| crystal | system | functional | remark | ¹⁷O quadrupolar coupling constant C_Q [MHz] |
|---|---|---|---|---|
| amorphous InGaZnO4 | O atom (bonded to 2 Ga and 2 Zn; 2.73 Å from the defect) at interstitial H (charge +1; as a hydroxyl; nearest metals Zn at 2.3 Å, In at 2.5 Å, Zn at 2.6 Å, Ga at 2.6 Å and Zn at 2.8 Å) | LAK on r2SCAN geometries | such values missed their lab check; a learned potential made the glass | -4.12 |